Simulation summary

Q: What does SG4 give for ordered In₂.₅Al₀.₅As₀.₅P₃.₅ (R3m, No. 160) (remark: doubtful: it includes the strain energy of another functional's geometry)?
A: The formation energy is -0.10 eV per atom.